DFT results

PBE0-D3(BJ)//ωB97X-D3(BJ) gives the loss of Cl⁻ from SiH2ClBr on gas-phase electron attachment to leave neutral SiH2Br (remark: not checked against measurements) a thermochemical threshold energy at 0 K of 1.04 eV. B2GP-PLYP-D3(BJ)//ωB97X-D3(BJ) predicts that the gas-phase dissociation HfCpF → HfF + Cp (remark: not checked against measurements) has a bond dissociation energy at 0 K of 4.40 eV. r2SCAN+rVV10 predicts that the reaction Cl* + H* → HCl(g) (recombinative desorption) at an adatom and the nearest rest atom (N-H and Al-Cl) on AlN(0001)-(2×2) with N_ad atoms on an otherwise H-covered surface (slab model with a 1.00 nm² lateral cell) (remark: this method missed its lab check on barriers; no saddle was found) has an activation barrier of 4.96 eV. r2SCAN + transition-state theory with r2SCAN vibrations gives the Ti adatom on Si-terminated C54 TiSi2(111) (ideal cut, with a the shortest axis and c the longest) (remark: this method missed its lab check on pure metals' adatoms; a lower path may exist; uses lower magnetic states in which it wasn't relaxed; another, rearranged cut of this plane is lower; the path runs obliquely to this direction) a log10 of the defect's own diffusion coefficient in cm²/s at 300 °C (across [-110]) of -16.3, a log10 of the surface mass-transport diffusivity δD in cm³/s at 100 °C (across [-110], stoichiometric crystal) of -48.0, a log10 of the surface mass-transport diffusivity δD in cm³/s at 300 °C (across [-110], stoichiometric crystal) of -34.6 and a log10 of the surface mass-transport diffusivity δD in cm³/s at 400 °C (across [-110], stoichiometric crystal) of -30.9.